## ZnInGeN3 in P21, Si substituting for Ge, 1 in 6
SevenNet-l3i5 (machine-learned potential) results
substitution energy E_sub: -2.16 eV

## AgTeF6 in Fm-3m, (001) surface, 8.6 Å film
TM results
density of electronic states g(E) within roughly 0.2 eV on either side of the Fermi level: 0.292 states/eV per atom

## Ba2CuGa3Ge4 in C222, In atom occupying a Ga lattice site (InGa) (4-fold site), 1-in-9 replacement
r2SCAN+rVV10 results
density of electronic states g(E) within roughly 0.4 eV on either side of the Fermi level: 0.273 states/eV per atom

## Zr2InGa2 in P4/mbm, Si atom occupying a Ga lattice site (SiGa), 12.5% Si doping
SOGGA11 results
density of electronic states g(E) within roughly 0.4 eV on either side of the Fermi level: 0.605 states/eV per atom